Relaxed structures from a DFT study of In on Si's site next to Sn on Si's site in Si (Fd-3m)

They can include metastable forms and reference structures, such as a clean host or a free molecule. Learned potentials proposed many of the starting structures, and made any amorphous part.

A periodic cell (InSi214Sn, charge -1), relaxed in HSE06:
216
Lattice="16.3327 0 0 0 0 16.3327 0 -16.3327 0" pbc="T T T"
Si 6.146 -15.654 0.7
Si 0.668 -15.62 0.715
Si 11.567 -15.65 0.685
Si 3.401 -12.909 0.7
Si 8.848 -12.927 0.684
Si 14.289 -12.929 0.682
Si 0.68 -10.206 0.682
Si 6.127 -10.207 0.684
Si 11.57 -10.206 0.683
Si 3.405 -7.488 0.685
Si 8.849 -7.484 0.683
Si 14.296 -7.48 0.675
Si 0.703 -4.81 0.727
Si 6.126 -4.765 0.682
Si 11.575 -4.758 0.675
Si 3.435 -2.054 0.715
Si 8.849 -2.042 0.682
Si 14.244 -2.019 0.727
Si 4.764 -14.291 2.044
Si 10.207 -14.289 2.044
Si 7.485 -11.569 2.044
Si 12.93 -11.568 2.042
Si 4.766 -8.847 2.044
Si 10.21 -8.845 2.043
Si 15.65 -8.846 2.042
Si 7.487 -6.125 2.042
Si 12.933 -6.121 2.038
Si 10.209 -3.405 2.042
Si 15.656 -3.398 2.032
Si 2.039 -0.683 2.038
Si 15.656 -14.264 2.069
Si 2.041 -11.554 2.057
Si 2.038 -6.164 2.081
Si 4.791 -3.399 2.069
Si 7.501 -0.681 2.057
Si 12.89 -0.685 2.081
Si 3.4 -15.655 3.401
Si 8.852 -15.649 3.41
Si 14.287 -15.65 3.405
Si 0.679 -12.91 3.423
Si 6.125 -12.93 3.404
Si 11.569 -12.929 3.402
Si 3.406 -10.203 3.41
Si 8.848 -10.207 3.403
Si 14.289 -10.206 3.401
Si 0.679 -7.51 3.427
Si 6.126 -7.485 3.402
Si 11.572 -7.483 3.4
Si 3.405 -4.768 3.405
Si 8.849 -4.766 3.401
Si 14.296 -4.758 3.396
Si 0.68 -2.042 3.402
Si 6.145 -2.043 3.423
Si 11.544 -2.043 3.427
Si 2.042 -14.289 4.764
Si 7.485 -14.289 4.765
Si 12.928 -14.289 4.764
Si 4.766 -11.57 4.765
Si 10.208 -11.569 4.764
Si 15.648 -11.558 4.771
Si 2.043 -8.856 4.773
Si 7.486 -8.847 4.764
Si 12.929 -8.845 4.762
Si 4.766 -6.127 4.764
Si 10.21 -6.126 4.762
Si 15.65 -6.125 4.763
Si 2.042 -3.404 4.762
Si 7.496 -3.407 4.771
Si 12.93 -3.405 4.763
Si 4.766 -0.68 4.764
Si 10.198 -0.679 4.773
Si 15.651 -0.68 4.762
Si 0.679 -15.651 6.123
Si 6.125 -15.651 6.125
Si 11.561 -15.649 6.119
Si 3.404 -12.93 6.125
Si 8.846 -12.929 6.126
Si 14.288 -12.927 6.124
Si 0.678 -10.203 6.12
Si 6.126 -10.209 6.126
Si 11.569 -10.207 6.124
Si 3.406 -7.493 6.119
Si 8.848 -7.486 6.124
Si 14.289 -7.484 6.123
Si 0.68 -4.765 6.123
Si 6.127 -4.767 6.124
Si 11.57 -4.766 6.123
Si 3.404 -2.043 6.123
Si 8.852 -2.044 6.12
Si 14.289 -2.042 6.123
Si 4.762 -14.293 7.488
Si 10.207 -14.289 7.487
Si 15.649 -14.288 7.481
Si 7.484 -11.57 7.487
Si 12.928 -11.569 7.486
Si 2.043 -11.55 7.466
Si 15.648 -8.855 7.475
Si 4.766 -8.848 7.487
Si 10.208 -8.847 7.485
Si 2.041 -6.14 7.471
Si 7.485 -6.127 7.486
Si 12.93 -6.125 7.485
Si 4.767 -3.405 7.481
Si 10.2 -3.407 7.475
Si 15.652 -3.403 7.486
Si 2.041 -0.681 7.483
Si 7.505 -0.679 7.466
Si 12.914 -0.681 7.471
Si 3.4 -15.655 8.847
Si 8.847 -15.651 8.847
Si 14.271 -15.654 8.826
Si 0.68 -12.895 8.811
Si 6.123 -12.932 8.849
Si 11.568 -12.93 8.847
Si 3.404 -10.208 8.847
Si 8.846 -10.209 8.846
Si 14.288 -10.207 8.844
Si 0.679 -7.506 8.827
Si 6.125 -7.487 8.847
Si 11.569 -7.485 8.845
Si 3.401 -4.784 8.826
Si 8.848 -4.767 8.844
Si 14.289 -4.765 8.846
Si 0.682 -2.04 8.846
Si 6.16 -2.042 8.811
Si 11.549 -2.043 8.827
Si 7.484 -14.293 10.21
Si 12.928 -14.291 10.208
Si 2.032 -14.243 10.16
Si 4.762 -11.571 10.21
Si 10.207 -11.57 10.206
Si 15.649 -11.565 10.204
Si 2.042 -8.847 10.206
Si 7.485 -8.848 10.206
Si 12.928 -8.847 10.206
Si 15.656 -6.152 10.181
Si 4.764 -6.127 10.208
Si 10.207 -6.127 10.206
Si 2.043 -3.433 10.181
Si 7.49 -3.405 10.204
Si 12.902 -3.399 10.181
Si 4.812 -0.69 10.16
Si 10.207 -0.68 10.206
Si 15.621 -0.679 10.181
Si 0.591 -15.534 11.451
Si 0.668 -4.798 11.536
Si 3.521 -2.131 11.451
Si 14.256 -2.054 11.536
Si 6.124 -15.655 11.571
Si 11.571 -15.655 11.572
Si 3.4 -12.93 11.571
Si 8.847 -12.93 11.568
Si 14.271 -12.909 11.571
Si 0.679 -10.206 11.568
Si 6.125 -10.208 11.568
Si 11.561 -10.203 11.565
Si 3.4 -7.484 11.572
Si 8.852 -7.493 11.565
Si 14.287 -7.488 11.566
Si 6.146 -4.784 11.571
Si 11.566 -4.768 11.566
Si 8.848 -2.043 11.568
Si 15.529 -3.526 12.82
Si 10.207 -14.289 12.93
Si 15.621 -14.264 12.929
Si 4.812 -14.243 12.94
Si 2.041 -11.566 12.93
Si 12.914 -11.554 12.93
Si 7.505 -11.55 12.928
Si 10.198 -8.856 12.928
Si 4.766 -8.847 12.93
Si 15.651 -8.846 12.929
Si 12.89 -6.164 12.934
Si 2.039 -6.121 12.932
Si 7.501 -6.14 12.93
Si 4.79 -3.433 12.929
Si 10.209 -3.404 12.929
Si 7.489 -0.681 12.93
Si 12.934 -0.683 12.932
Sn 2.097 -0.625 12.874
Si 8.848 -15.651 14.292
Si 14.256 -15.62 14.304
Si 0.682 -12.93 14.29
Si 6.16 -12.895 14.291
Si 11.549 -12.91 14.293
Si 3.404 -10.206 14.292
Si 8.852 -10.203 14.293
Si 14.289 -10.206 14.292
Si 0.68 -7.485 14.292
Si 6.145 -7.506 14.293
Si 11.544 -7.51 14.292
Si 3.435 -4.798 14.304
Si 8.849 -4.765 14.292
Si 14.244 -4.81 14.268
Si 6.125 -2.04 14.29
Si 11.569 -2.042 14.292
Si 3.521 -15.534 14.381
In 0.553 -2.168 14.418
Si 12.902 -14.264 15.648
Si 4.791 -6.152 15.648
Si 15.656 -6.115 15.648
Si 12.94 -3.398 15.648
Si 2.043 -14.264 15.683
Si 7.49 -14.288 15.655
Si 4.767 -11.565 15.655
Si 10.2 -11.558 15.656
Si 15.652 -11.569 15.652
Si 7.496 -8.855 15.656
Si 2.042 -8.846 15.654
Si 12.93 -8.846 15.654
Si 10.209 -6.125 15.654
Si 7.486 -3.403 15.652
Si 4.79 -0.679 15.683
Si 10.209 -0.68 15.654
Si 2.151 -3.526 15.775
Si 15.529 -0.571 15.775

A periodic cell (InSi214Sn, charge -1), relaxed in HSE06:
216
Lattice="16.3327 0 0 0 0 16.3327 0 -16.3327 0" pbc="T T T"
Si 0.682 -15.651 0.682
Si 11.569 -15.65 0.68
Si 6.132 -15.648 0.685
Si 3.406 -12.927 0.682
Si 8.848 -12.929 0.679
Si 14.289 -12.93 0.68
Si 0.682 -10.202 0.685
Si 6.125 -10.207 0.681
Si 11.568 -10.208 0.679
Si 3.405 -7.484 0.682
Si 8.846 -7.486 0.681
Si 14.287 -7.493 0.685
Si 0.681 -4.765 0.682
Si 6.123 -4.766 0.682
Si 11.566 -4.767 0.682
Si 3.404 -2.042 0.682
Si 8.842 -2.043 0.685
Si 14.29 -2.042 0.682
Si 4.766 -14.289 2.041
Si 10.209 -14.289 2.04
Si 15.651 -14.289 2.041
Si 2.045 -11.558 2.034
Si 7.486 -11.568 2.041
Si 12.928 -11.57 2.04
Si 15.65 -8.856 2.032
Si 4.765 -8.845 2.043
Si 10.208 -8.847 2.041
Si 2.044 -6.124 2.043
Si 7.484 -6.125 2.043
Si 12.928 -6.127 2.04
Si 4.764 -3.404 2.042
Si 10.197 -3.406 2.034
Si 15.652 -3.404 2.042
Si 2.043 -0.68 2.042
Si 7.495 -0.678 2.032
Si 12.928 -0.679 2.041
Si 14.294 -15.654 3.405
Si 3.407 -15.65 3.4
Si 8.842 -15.648 3.395
Si 0.682 -12.909 3.382
Si 6.124 -12.928 3.403
Si 11.569 -12.93 3.401
Si 3.405 -10.205 3.404
Si 8.846 -10.207 3.402
Si 14.287 -10.203 3.395
Si 0.682 -7.51 3.378
Si 6.122 -7.483 3.405
Si 11.568 -7.485 3.403
Si 3.397 -4.758 3.409
Si 8.845 -4.766 3.404
Si 14.289 -4.768 3.4
Si 0.681 -2.042 3.403
Si 6.149 -2.042 3.378
Si 11.549 -2.042 3.382
Si 2.038 -14.264 4.735
Si 15.652 -11.554 4.748
Si 15.656 -6.164 4.724
Si 12.903 -3.398 4.735
Si 4.803 -0.685 4.724
Si 10.193 -0.68 4.748
Si 7.486 -14.289 4.761
Si 12.93 -14.29 4.762
Si 4.764 -11.568 4.763
Si 10.208 -11.569 4.761
Si 2.044 -8.845 4.763
Si 7.484 -8.845 4.762
Si 12.928 -8.847 4.761
Si 4.76 -6.121 4.767
Si 10.207 -6.125 4.763
Si 2.037 -3.398 4.774
Si 7.485 -3.404 4.763
Si 15.655 -0.683 4.767
Si 11.548 -15.654 6.105
Si 0.693 -15.619 6.089
Si 6.127 -15.65 6.12
Si 3.404 -12.929 6.123
Si 8.845 -12.927 6.121
Si 14.293 -12.909 6.105
Si 0.681 -10.206 6.123
Si 6.123 -10.206 6.122
Si 11.566 -10.206 6.121
Si 3.397 -7.479 6.13
Si 8.845 -7.484 6.122
Si 14.289 -7.488 6.12
Si 0.657 -4.81 6.078
Si 6.118 -4.758 6.13
Si 11.568 -4.765 6.123
Si 14.258 -2.054 6.09
Si 3.449 -2.018 6.079
Si 8.845 -2.042 6.123
Si 15.542 -3.525 7.363
Si 2.165 -0.569 7.362
Si 4.792 -14.264 7.489
Si 10.203 -14.287 7.483
Si 15.651 -14.264 7.455
Si 2.042 -11.569 7.485
Si 7.493 -11.558 7.482
Si 12.926 -11.564 7.483
Si 10.197 -8.854 7.482
Si 4.764 -8.845 7.483
Si 15.652 -8.845 7.484
Si 12.903 -6.152 7.489
Si 2.037 -6.114 7.49
Si 7.485 -6.124 7.484
Si 4.754 -3.398 7.49
Si 10.208 -3.402 7.485
Si 7.485 -0.68 7.484
Si 12.903 -0.679 7.454
In 0.806 -2.165 8.72
Si 8.845 -15.651 8.845
Si 3.438 -15.619 8.834
Si 14.173 -15.534 8.756
Si 0.679 -12.929 8.848
Si 6.145 -12.91 8.845
Si 11.533 -12.894 8.847
Si 3.404 -10.206 8.846
Si 8.842 -10.202 8.845
Si 14.29 -10.206 8.845
Si 0.681 -7.485 8.846
Si 6.149 -7.51 8.845
Si 11.549 -7.505 8.845
Si 8.845 -4.765 8.846
Si 14.259 -4.798 8.834
Si 6.124 -2.042 8.846
Si 11.569 -2.04 8.848
Si 3.449 -4.81 8.87
Si 2.072 -14.264 10.209
Si 7.486 -14.289 10.208
Si 12.882 -14.242 10.198
Si 4.779 -11.554 10.207
Si 15.652 -11.566 10.207
Si 10.188 -11.549 10.21
Si 7.495 -8.856 10.209
Si 2.043 -8.845 10.208
Si 12.928 -8.847 10.208
Si 4.803 -6.164 10.204
Si 10.193 -6.14 10.207
Si 15.655 -6.121 10.205
Si 7.485 -3.404 10.208
Si 12.903 -3.434 10.208
Si 4.76 -0.683 10.205
Si 10.205 -0.68 10.207
Si 2.163 -3.524 10.317
Sn 15.594 -0.624 10.265
Si 6.123 -15.654 11.566
Si 11.57 -15.654 11.566
Si 3.422 -12.909 11.567
Si 8.847 -12.93 11.57
Si 14.294 -12.931 11.566
Si 0.682 -10.206 11.57
Si 6.132 -10.203 11.572
Si 11.569 -10.207 11.57
Si 3.407 -7.488 11.571
Si 8.842 -7.493 11.572
Si 14.294 -7.483 11.566
Si 0.694 -4.798 11.601
Si 6.128 -4.768 11.571
Si 11.548 -4.783 11.567
Si 3.437 -2.054 11.601
Si 8.845 -2.042 11.57
Si 0.771 -15.534 11.687
Si 14.172 -2.132 11.687
Si 4.765 -14.29 12.93
Si 10.21 -14.293 12.928
Si 2.044 -11.564 12.934
Si 7.487 -11.57 12.932
Si 12.932 -11.571 12.928
Si 4.766 -8.847 12.932
Si 10.209 -8.848 12.932
Si 15.651 -8.847 12.932
Si 7.487 -6.127 12.932
Si 12.93 -6.126 12.93
Si 10.203 -3.405 12.934
Si 7.486 -0.679 12.932
Si 15.662 -14.242 12.978
Si 2.038 -6.152 12.957
Si 4.792 -3.399 12.957
Si 15.651 -3.434 12.956
Si 2.073 -0.679 12.956
Si 12.882 -0.69 12.978
Si 3.422 -15.653 14.312
Si 8.847 -15.65 14.291
Si 14.294 -15.654 14.29
Si 0.68 -12.894 14.327
Si 6.126 -12.93 14.291
Si 11.571 -12.932 14.289
Si 3.406 -10.206 14.294
Si 8.848 -10.208 14.292
Si 14.289 -10.208 14.291
Si 0.682 -7.505 14.311
Si 6.124 -7.485 14.292
Si 11.569 -7.486 14.291
Si 3.404 -4.765 14.292
Si 8.845 -4.767 14.294
Si 14.293 -4.783 14.312
Si 0.679 -2.04 14.291
Si 6.145 -2.043 14.311
Si 11.533 -2.041 14.327
Si 12.932 -14.293 15.649
Si 2.044 -14.287 15.657
Si 7.487 -14.289 15.651
Si 4.766 -11.569 15.652
Si 10.209 -11.57 15.651
Si 15.65 -11.549 15.672
Si 2.045 -8.854 15.662
Si 7.486 -8.847 15.652
Si 12.928 -8.848 15.651
Si 4.764 -6.125 15.653
Si 10.208 -6.126 15.652
Si 15.652 -6.14 15.667
Si 2.042 -3.402 15.651
Si 7.493 -3.406 15.662
Si 12.926 -3.405 15.656
Si 4.779 -0.68 15.667
Si 10.188 -0.678 15.672
Si 15.652 -0.681 15.655
